First-principles data

When a Bi-on-Te substitution (site 2 of 3) in HgZn<sub>5</sub>Se<sub>3</sub>Te<sub>3</sub> (Cm, No. 8) (1 out of 9) is calculated with HSE06 (remark: doubtful), the substitution energy is 2.42 eV.